First-principles data

| crystal | system | method | remark | result |
|---|---|---|---|---|
| hydrogen-passivated silicon (111) surface outside the reaction site | reaction SiHCl3(g) → SiCl3* + H* (dissociative adsorption) at two neighbouring top atoms (bare Si and bare Si), 1.15 nm² surface cell | HSE06-D3(BJ)//r2SCAN+rVV10 | r2SCAN+rVV10 missed its lab check on barriers | activation energy with respect to the adsorbed reactant 0.18 eV; apparent barrier referenced to separated reactants -0.34 eV; reverse activation barrier E_a(rev) 2.49 eV; ΔE‡_overall, largest rise from any state to a subsequent one 0.18 eV |
| alpha-cristobalite SiO2 (101) surface, single silanol coverage 4.9 /nm² | reaction O-SiCl3* + H → O-SiCl2* + HCl (ligand's removal by a hydrogen atom; following O-H* + SiCl4 → O-SiCl3* + HCl; the grafted Si is bonded to one O of the surface), 1.63 nm² surface cell | HSE06-D3(BJ)//r2SCAN+rVV10 | not checked against measurements | activation energy with respect to the adsorbed reactant 0.68 eV; apparent barrier referenced to separated reactants 0.64 eV; reverse activation energy from the adsorbed products 0.66 eV; overall energy barrier including desorption (largest rise from any state to a later one) 0.68 eV |
| amorphous Al2O3 with 7.2 OH per nm² | reaction C6H4N3* + H2 → benzotriazole + H* at a full inhibitor layer of benzotriazole (bound by benzotriazole + OH* → C6H4N3* + H2O; 3.6 per nm²), 1.11 nm² cell | ωB97M-V//r2SCAN+rVV10 | r2SCAN+rVV10 missed its lab check on layers' densities and losses; includes a surface proton's move; one patch of a glass that a learned potential made; other bonds change too; the slab has a lower form | energy barrier with respect to the adsorbed state 1.66 eV |
| otherwise H-covered Si(001)-2×1, with its top two layers of Ge | reaction Cl* + H* → HCl(g) (recombinative desorption) at the two atoms of one dimer (Ge-Cl and Ge-H), 2.36 nm² surface cell | RPBE//r2SCAN+rVV10 | r2SCAN+rVV10 missed its lab check on barriers | activation energy 1.55 eV; reverse activation energy from the adsorbed products 0.10 eV; overall energy barrier including desorption (largest rise from any state to a later one) 1.55 eV |